Simulation summary

| crystal | system | functional | remark | IR intensity per cell from the dynamic dipole normal to the surface [km/mol] |
|---|---|---|---|---|
| SiO2(101) (α-cristobalite, 4.9 single silanols/nm²) | band of the bend of OH bonded to Si (mixed with the Si-O stretch of OH bonded to Si; motion of the slab's own bonds; the higher in wavenumber of 2 such; one mode per cell) at the reacting site before the step O-SiMe3* + [AlMe2(OiPr)]2 → O-Al2Me3(OiPr)2* + SiMe4 (earlier: SiMe3(NMe2) binds at O-H and loses NMe2 as HNMe2), 1.6 nm² cell | rev-vdW-DF2 | not checked against measurements | 5.3 |
| β-Si3N4(0001) with 6.0 NH2 and 6.0 NH per nm² | band of the N-H stretch of weakly hydrogen-bonded NH bonded to two Si (the higher in wavenumber of 2 such; one mode per cell) at the reacting site before the step N-HfCl3* + NH3 → N-HfCl2(NH2)* + HCl (earlier: HfCl4 binds at N-H and loses Cl as HCl), 1.5 nm² cell | r2SCAN+rVV10 | not checked against measurements | 13 |